DFT results

Crystal  Space group  System  Method  Remark  Result
cubic scandium(III) oxide  -  Ru interstitial  DD-RSH-CAM  further charges may be stable  transition level above valence band (+4/+3) 1.07 eV; transition level below conduction band (+4/+3) 6.21 eV; transition level above valence band (+3/+2) 2.19 eV; transition level below conduction band (+3/+2) 5.10 eV; transition level above valence band (+2/+1) 4.84 eV; transition level below conduction band (+2/+1) 2.45 eV
corundum (aluminium oxide)  -  Mg-on-Al substitution complexed with an Y-on-Al substitution  r²SCAN  -  binding energy (positive if they attract) (Mg_Al(0) + Y_Al(+1) → Mg_Al–Y_Al(+1)) 0.29 eV; binding energy (positive if they attract) (Mg_Al(0) + Y_Al(0) → Mg_Al–Y_Al(0)) 0.33 eV; binding energy (positive if they attract) (Mg_Al(-1) + Y_Al(0) → Mg_Al–Y_Al(-1)) 0.01 eV
ZrO2  P42/nmc  V on Zr's site  DD-RSH-CAM  -  emission width at 300 K (electron capture at charge 0) 0.85 eV
orthorhombic Al₆Fe₅  #71  (001) face, Fe termination above 2 Al  r²SCAN  -  tensile surface stress averaged over directions 2.7 N/m